Simulation summary

[DD-PBE0 on HSE06 geometries] quartz (silicon(IV) oxide) [P3221, #154], Zr dopant on a Si site complexed with Na in an interstitial position, spin-1/2 center with charge 0 and roughly C1 symmetry (remark: this charge is never the stable one): total spin-up minus spin-down population of the Na atoms = 0.00 electrons, total spin-up minus spin-down population of the O atoms = 0.26 electrons, total spin-up minus spin-down population of the Si atoms = 0.02 electrons, total spin-up minus spin-down population of the Zr atoms = 0.71 electrons